| formula | symmetry | system | method | remark | result |
|---|---|---|---|---|---|
| amorphous In-Zn oxide (In:Zn = 2:1) | - | In atom (bonded to 5 O; 3.21 Å from the defect) at an O vacancy holding two H (charge +2; as one H on metal and a hydroxyl; the missing O was bonded to 3 In and 1 Zn; nearest metals In at 2.1 Å, In at 2.1 Å, In at 2.6 Å, Zn at 2.9 Å and In at 3.2 Å) | r2SCAN | such values missed their lab check, which had only other elements; a learned potential made the glass | ¹¹⁵In NMR quadrupolar coupling parameter C_Q 224 MHz; EFG asymmetry parameter η 0.59 |
| Ge | Fd-3m | ordered alloy with O on 1 of 16 Ge sites, neutral Ge15O cell of symmetry Imm2, in tension along [111], other stresses relaxed | RPBE | the cell distorts with no load, and only one orientation of that was followed | true stress σ at a tensile strain of 1% 0.86 GPa; true stress σ at a tensile strain of 2.5% 2.06 GPa; true stress σ at a tensile strain of 5% 3.96 GPa; true stress σ at a tensile strain of 7.5% 5.41 GPa; true stress σ at a tensile strain of 10% 6.55 GPa; true stress σ at a tensile strain of 12.5% 7.46 GPa |
| CCF3 on O-precovered Ir(111) (5.8 O/nm²) | - | 1.03 nm² surface supercell | rev-vdW-DF2 | this method missed its lab check on clean surfaces | formation energy E_f with respect to gaseous CH4, HF and H2 3.23 eV; E_ads − E_ads(clean surface), positive if weaker 0.48 eV |
| gaseous Cu(hfac)2⁺ | - | triplet, cation of: bis(hexafluoroacetylacetonato)copper | B2GP-PLYP-D3(BJ)//ωB97X-D3(BJ) | the singlet is spin-contaminated, so the true gap is probably about twice this; a ground state's spin is unsure | ΔE(triplet → singlet) excluding zero-point energy 0.02 eV |
| MgO | Fm-3m | Ti on Mg's site next to a vacancy of Mg, charge +2, spin 1, about C2v symmetry, nucleus: Ti with 6 O at 1.88 to 2.10 Å, part of the defect, 4.58 Å from the atom with the most spin | PBEsol on HSE06 geometries | HSE06, which gave the structure, may spread the hole too far | spin-up minus spin-down electron count in the atom's Voronoi cell -0.001 electrons |
| an extra W atom in amorphous Si2N2O | - | mean over cells' lowest sites | r2SCAN+rVV10 on r2SCAN geometries | not checked against measurements; a learned potential made the glass; the guest binds to a flaw of the glass in some cells; inside a band | (3+/2+) defect level above the top of the valence band -0.29 eV |
| NbC | Fm-3m | Ir migration by the interstitial mechanism | optB86b-vdW on r2SCAN geometries | not checked against measurements | E_m (3D) 2.00 eV; transition-state solution energy of Ir, highest saddle, vs. elemental bulk Ir 9.87 eV; energy of the true interstitial relative to the lowest-energy configuration, in which it occupies a host site 0.51 eV; activation energy for migration as a true interstitial, with no stop on a host atom's site 1.49 eV |
| gaseous Al(O2CH)3 | - | name: tris(formato)aluminium | binary-encounter-Bethe (BEB) theory on G0W0 levels//ωB97X-D3(BJ) | not checked against measurements | electron collisional ionisation rate coefficient in a Maxwellian plasma with kT_e = 2 eV 1.4e-16 m³/s; electron collisional ionisation rate coefficient in a Maxwellian plasma with kT_e = 3 eV 1.6e-15 m³/s; electron collisional ionisation rate coefficient in a Maxwellian plasma with kT_e = 5 eV 1.4e-14 m³/s; electron collisional ionisation rate coefficient in a Maxwellian plasma with kT_e = 10 eV 8.9e-14 m³/s |